HgMnSe2 in P3m1, #156 by HSE06 → calculated E_g 0.1 eV